Calculated properties

Calculations on Hf on a lattice site (Hf_C) in C (carbon) (space group Fd-3m) (charge state q = 0) with r2SCAN yield an off-center displacement of Hf of 0.44 Å.